Computed values

Task: estimate the r²SCAN+rVV10 result for a MgF₂ (110)/Bi₂Te₂Se (0001) junction.
Answer: work of separation W_sep 0.210 J/m^2, shortest interatomic distance across the interface 2.95 Å and interface dipole Δ -0.0256 eV

Task: estimate the r²SCAN+rVV10 result for Ia-3 La2O3(110) on P-4m2 InGaSb2(100) [zincblende (110)].
Answer: work of separation W_sep 0.524 J/m^2, shortest interatomic distance across the interface 2.09 Å and interface dipole Δ -1.53 eV